Computed values

rev-vdW-DF2 gives SiCH3(ads) → CH3(ads) + Si(ads) on Mo(110) at a C precoverage of 12.5 nm⁻² (lateral cell area: 1.12 nm²) (remark: the layer has a lower arrangement that the search missed; the barrier may be too high, as the path starts above the reactants' lowest state; the surface itself rearranges; counts from the reactant's rearranged layer; the top may be too high, as its layer is in a higher form than the reactant's; may include a further rebuilding of the surface; the barrier may be too low, as DFT didn't follow the whole path) a r(C···Si) of the scissile bond in the transition structure of 2.46 Å, an imaginary frequency of the transition state (magnitude, rigid slab) of 207 cm^-1, a Bader charge on the adsorbate in the transition state (net) of -0.68 e and an E_ZPE(TS) − E_ZPE(IS) of -0.04 eV.

rev-vdW-DF2 gives the reaction cyclo[C(CH2CH3)(SiI)CHCHCHCH]* → (EtCp)* + SiI* on Ni/Si-terminated NiSi(111) a r(C···Si) of the scissile bond in the transition structure of 2.84 Å, an imaginary frequency of the transition state (magnitude, rigid slab) of 135 cm^-1, a Bader charge on the adsorbate in the transition state (net) of -1.07 e and an E_ZPE(TS) − E_ZPE(IS) of -0.03 eV.

rev-vdW-DF2 predicts that the reaction cyclo[C(CH2CH3)(Si)CHCHCHCH]* → (EtCp)* + Si* on Si-terminated CoSi2(111) has a r(C···Si) of the scissile bond in the transition structure of 2.43 Å, an imaginary frequency of the transition state (magnitude, rigid slab) of 142 cm^-1, a Bader charge on the adsorbate in the transition state (net) of 0.08 e and an E_ZPE(TS) − E_ZPE(IS) of -0.05 eV.

rev-vdW-DF2 predicts that the fragmentation of surface-bound SiF3CH3 into surface-bound CH3 and SiF3 on the silicon-terminated (10-11) face of MoSi2 in its hexagonal form has a r(C···Si) of the scissile bond in the transition structure of 2.25 Å, an imaginary frequency of the transition state (magnitude, rigid slab) of 373 cm^-1, a Bader charge on the adsorbate in the transition state (net) of -0.33 e and an E_ZPE(TS) − E_ZPE(IS) of -0.07 eV.

rev-vdW-DF2 gives SiH3CH2CHCH2(ads) → CH2CHCH2(ads) + SiH3(ads) on δ-Ni2Si(100) with Ni termination, axes b < a < c (remark: the barrier may be too low, as DFT didn't follow the whole path; it probably has a faster way to split) a r(C···Si) of the scissile bond in the transition structure of 2.81 Å, an imaginary frequency of the transition state (magnitude, rigid slab) of 146 cm^-1, a Bader charge on the adsorbate in the transition state (net) of -0.32 e and an E_ZPE(TS) − E_ZPE(IS) of -0.07 eV.

rev-vdW-DF2 predicts that the reaction SiHCH3* → CH3* + SiH* on Si-terminated C54-TiSi2(111) has a r(C···Si) of the scissile bond in the transition structure of 2.19 Å, an imaginary frequency of the transition state (magnitude, rigid slab) of 245 cm^-1, a Bader charge on the adsorbate in the transition state (net) of -0.40 e and an E_ZPE(TS) − E_ZPE(IS) of -0.02 eV.

rev-vdW-DF2 gives the cleavage of Si(CH3)(OC(CH3)(CHC(CH3)(O))) adsorbed on Ni(111) into surface-bound SiOC(CH3)(CHC(CH3)(O)) and CH3 fragments a r(C···Si) of the scissile bond in the transition structure of 2.62 Å, an imaginary frequency of the transition state (magnitude, rigid slab) of 140 cm^-1, a Bader charge on the adsorbate in the transition state (net) of -0.08 e and an E_ZPE(TS) − E_ZPE(IS) of -0.05 eV.

rev-vdW-DF2 gives the elementary step SiI2CH2CHCH2* → CH2CHCH2* + SiI2* on Si-terminated IrSi(011) (b < a < c setting) a r(C···Si) of the scissile bond in the transition structure of 2.78 Å, an imaginary frequency of the transition state (magnitude, rigid slab) of 195 cm^-1, a Bader charge on the adsorbate in the transition state (net) of -0.04 e and an E_ZPE(TS) − E_ZPE(IS) of -0.06 eV.

rev-vdW-DF2 predicts that the decomposition of surface-bound SiHCH3 to surface-bound CH3 and SiH on silicon-terminated NbSi2(10-12) has a r(C···Si) of the scissile bond in the transition structure of 2.14 Å, an imaginary frequency of the transition state (magnitude, rigid slab) of 226 cm^-1, a Bader charge on the adsorbate in the transition state (net) of -0.39 e and an E_ZPE(TS) − E_ZPE(IS) of -0.02 eV.